## TiRuO4 in #65
DFT (r2SCAN) results
visible light transmission (VLT) at 10 nm film thickness: 69 %
plasmonic FOM (−Re ε/Im ε) at 633 nm: 0.00
reflectance at 633 nm: 32 %
reflectivity difference ΔR between polarisations at λ = 633 nm: 26 points
imaginary part of the interband dielectric function averaged over 800–2500 nm: 4.3
mean absorption cross section per unit volume of a small sphere in water at wavelengths from 700 to 1350 nm: 3.5 μm² per μm³

## Hg5Se4S in #160
r²SCAN+rVV10 results
visible light transmission (VLT) at 10 nm film thickness: 47 %
plasmonic FOM (−Re ε/Im ε) at 1064 nm: 0.00
reflectance at 1064 nm: 29 %
reflectivity difference ΔR between polarisations at λ = 1064 nm: 0 points

## Ca3ZnSi2 in #11
DFT (r2SCAN) results
visible light transmission (VLT) at 10 nm film thickness: 23 %
plasmonic FOM (−Re ε/Im ε) at 633 nm: 0.00
reflectance at 633 nm: 49 %
reflectivity difference ΔR between polarisations at λ = 633 nm: 6 points
imaginary part of the interband dielectric function averaged over 800–2500 nm: 11.6
mean absorption cross section per unit volume of a small sphere in water at wavelengths from 700 to 1350 nm: 3.17 μm² per μm³

## AgCuHgGeSe4 in #82
r²SCAN+rVV10 results
visible light transmission (VLT) at 10 nm film thickness: 57 %
plasmonic FOM (−Re ε/Im ε) at 633 nm: 0.00
reflectance at 633 nm: 30 %
reflectivity difference ΔR between polarisations at λ = 633 nm: 5 points

## PdAuO2 in C2/m
DFT (r2SCAN) results
visible light transmission (VLT) at 10 nm film thickness: 43 %
plasmonic FOM (−Re ε/Im ε) at 633 nm: 0.00
reflectance at 633 nm: 39 %
reflectivity difference ΔR between polarisations at λ = 633 nm: 4 points
imaginary part of the interband dielectric function averaged over 800–2500 nm: 13.9
mean absorption cross section per unit volume of a small sphere in water at wavelengths from 700 to 1350 nm: 5.6 μm² per μm³

## InSe in #139
r²SCAN+rVV10 results
visible light transmission (VLT) at 10 nm film thickness: 21 %
plasmonic FOM (−Re ε/Im ε) at 633 nm: 0.00
reflectance at 633 nm: 46 %
reflectivity difference ΔR between polarisations at λ = 633 nm: 9 points